Simulation summary

G0W0@r²SCAN run on Be4Si3BC3N in P3m1, start: r²SCAN finished: minimum direct G0W0 band gap (r2SCAN starting point) = 3.98 eV, energy difference between the lowest direct and fundamental quasiparticle gaps (G₀W₀, r²SCAN starting point) = 2.70 eV
r²SCAN+rVV10 run on LiGe6(BF4)N6F6 in P-3, (0001) surface, atoms: as cut finished: ionisation energy I at the semilocal level = 10.59 eV, χ (semilocal DFT) = 9.69 eV
DFT-r2SCAN run on ScHfCu2As3 in R3m, (01-18) facet finished: surface energy per unit area = 0.7 J/m^2
DFT-HSE06 run on SrLaSc2O5F in Cmc21 finished: computed band gap = 5.7 eV
DFT-r2SCAN run on Hg3Ge23 in Pm-3n finished: computed band gap = 1.2 eV
r²SCAN+rVV10 run on HgTi4Se8I in R3m (remark: the magnetic order is undecided) finished: magnetic moment per atom = 0.1 μB/atom
DFT-r2SCAN run on Cd2BeO3 in Cmc21 finished: shallow-donor binding energy in the hydrogenic effective-mass approximation = 33.9 meV, donor Bohr radius = 19.1 angstrom, total (electronic + ionic) dielectric constant ε0 for screening of a point charge = 11.1
HSEsol run on ScRhO3 in Ibca finished: computed minimum direct energy gap = 2.28 eV, computed band gap with SOC = 2.29 eV, crystal density = 5.92 g/cm3, decomposition energy (negative if stable) = 84 meV/atom
DFT-r2SCAN run on ScReIr6 in Fm-3m, Cu as a dilute alloying solute finished: solution enthalpy ΔH_sol of copper = -0.06 eV, heat of solution of copper at its solubility limit = -0.06 eV, volume change per Cu solute atom = -1.1 Å^3, heat of solution at saturation minus that from the element = 0.00 eV
r²SCANh run on Ba3AlN3 in P21/c finished: magnetic moment per atom = 0.0 μB/atom
DFT-HSE06 run on LiCr4Rh(CO)20(C2HNF2)3(CN)F2 in P1 finished: computed band gap = 1.9 eV
the study of adsorption in HSE06+D4 (starting from r²SCAN's structures) run on Ba8Pd8O23 in P-1, (001) surface finished: adsorption energy E_ads of H2O calculated using HSE06 with the D4 dispersion correction = -1.03 eV